DFT results

alpha-quartz GeO2 (P3121, no. 152), Si_Ge–Al_Ge, charge -1 by r²SCAN (remark: such values missed their lab check) => Ge 2p binding energy shift relative to defect-free bulk in the initial-state approximation (single atom 4.1 Å from the defect centre) -0.46 eV, Ge 2p binding energy shift relative to defect-free bulk in the initial-state approximation (single atom 4.5 Å from the defect centre) -0.92 eV